First-principles data

## α-cristobalite SiO$_2$(101) surface with 4.9 single silanol groups per nm², band of the symmetric C-H stretch of CH3 bonded to O (3 modes per cell) at the reacting site before the step O-Hf(OMe)3* → O-HfH(OMe)2* + H2C=O (earlier: Hf(OMe)4 monomer binds at O-H and loses OMe as MeOH), computational cell 1.6 nm² in area
r2SCAN+rVV10 results
remark: such values missed their lab check in r2SCAN+rVV10
ω$_{harm}$ (lowest mode of the band): 2985 cm⁻¹
max. harmonic freq. in the band: 2991 cm⁻¹